transition state of the gas-phase ligand exchange Ir(EtCp)(chd) + Al(CH3)3 → Ir(CH3)(chd) + Al(EtCp)(CH3)2, singlet path, step 1 of 2; chd: 1,3-cyclohexadiene
functional: ωB97X-D3(BJ)
modulus of the imaginary frequency ω‡: 140 cm⁻¹
r_Ir–Al (extra reactant–reactant bond): 2.91 Å
bond order (Mayer) of the additional Ir···Al bonding interaction between the reactants: 0.14
Hirshfeld fragment charge (first reactant): 0.25 e

MoCl5 + CH3OH → Mo(CH3O)Cl4 + HCl TS (protolysis, gas phase), along the doublet reaction coordinate
functional: ωB97X-D3(BJ)
modulus of the imaginary frequency ω‡: 903 cm⁻¹
Hirshfeld fragment charge (first reactant): -0.07 e
net spin population (α − β) on the first reactant moiety: 1.00

TaCl5 + HCOOH → Ta(HCOO)Cl4 + HCl TS (protolysis, gas phase), on the singlet potential energy surface
functional: ωB97X-D3(BJ)
modulus of the imaginary frequency ω‡: 177 cm⁻¹
Hirshfeld fragment charge (first reactant): 0.04 e

transition state of the gas-phase ligand exchange Al(CH3CH(CH3)O)(CH3)2 + SiH3N(CH3)2 → Al(CH3CH(CH3)O)(N(CH3)2)(CH3) + SiH3CH3, on the singlet potential energy surface
functional: ωB97X-D3(BJ)
modulus of the imaginary frequency ω‡: 284 cm⁻¹
r_Al–Si (extra reactant–reactant bond): 2.74 Å
bond order (Mayer) of the additional Al···Si bonding interaction between the reactants: 0.18
Hirshfeld fragment charge (first reactant): -0.01 e

activated complex in the gas-phase addition reaction between MoO2F2 and HCHO that gives Mo(HCOO)(OH)F2, step 2 of the 2-step singlet mechanism
functional: ωB97X-D3(BJ)
modulus of the imaginary frequency ω‡: 1686 cm⁻¹
r_Mo–C (extra reactant–reactant bond): 2.37 Å
bond order (Mayer) of the additional Mo···C bonding interaction between the reactants: 0.20
r_Mo–O (extra reactant–reactant bond): 1.97 Å
bond order (Mayer) of the additional Mo···O bonding interaction between the reactants: 0.88
Hirshfeld fragment charge (first reactant): 0.00 e

gas-phase transition state leading from RhCl(CO) and SiH2Cl2 to the oxidative-addition product Rh(SiH2Cl)Cl2(CO), reaction in the triplet state
functional: ωB97X-D3(BJ)
modulus of the imaginary frequency ω‡: 154 cm⁻¹
Hirshfeld fragment charge (first reactant): 0.16 e
net spin population (α − β) on the first reactant moiety: 1.83

activated complex of the gas-phase reaction in which SiH2Cl2 silylates SiH3N(CH3)2 to yield SiH3SiHCl2 and HN(CH3)2, on the singlet potential energy surface
functional: ωB97X-D3(BJ)
modulus of the imaginary frequency ω‡: 99 cm⁻¹
Hirshfeld fragment charge (first reactant): 0.47 e

transition state of the gas-phase ligand exchange MoH2Cp2 + SiH2Cl2 → MoHCp2Cl + SiH3Cl, on the singlet potential energy surface
functional: ωB97X-D3(BJ)
modulus of the imaginary frequency ω‡: 270 cm⁻¹
r_Mo–Si (extra reactant–reactant bond): 3.53 Å
bond order (Mayer) of the additional Mo···Si bonding interaction between the reactants: 0.12
Hirshfeld fragment charge (first reactant): 0.54 e

transition state of the gas-phase reaction Hf(MeCp)2(CH3)2 + cyclo[OSiH2OSiH2] → Hf(OSiH2OSiH2CH3)(MeCp)2(CH3), singlet path; second reactant: a molecular model of a siloxane ring of two Si; surface modeled: silica
functional: ωB97X-D3(BJ)
modulus of the imaginary frequency ω‡: 138 cm⁻¹
Hirshfeld fragment charge (first reactant): 0.00 e

activated complex of the gas-phase reaction in which SiH4 silylates Nb(CH3)3Cl2 to yield Nb(SiH3)(CH3)2Cl2 and CH4, on the singlet potential energy surface
functional: ωB97X-D3(BJ)
modulus of the imaginary frequency ω‡: 880 cm⁻¹
r_Nb–H (extra reactant–reactant bond): 1.85 Å
bond order (Mayer) of the additional Nb···H bonding interaction between the reactants: 0.30
Hirshfeld fragment charge (first reactant): -0.06 e

WCl6 + CH3OH → W(CH3O)Cl5 + HCl TS (protolysis, gas phase), on the singlet potential energy surface
functional: ωB97X-V
modulus of the imaginary frequency ω‡: 718 cm⁻¹
Hirshfeld fragment charge (first reactant): -0.09 e

RuOF4 + N2H4 → RuO(NH2NH)F3 + HF TS (protolysis, gas phase), on the singlet potential energy surface
functional: ωB97X-D3(BJ)
modulus of the imaginary frequency ω‡: 773 cm⁻¹
Hirshfeld fragment charge (first reactant): -0.29 e